Cd2Mg2S3Te [Pmmm], at a pressure of 2 GPa / r2SCAN+D4 / average DOS within approximately ±0.2 eV of the Fermi level: 0.054 states/eV per atom